Formula, Space group, Method, Bulk modulus [GPa]
trigonal Ru₉Ir₇, #156, GGA-PBEsol, 367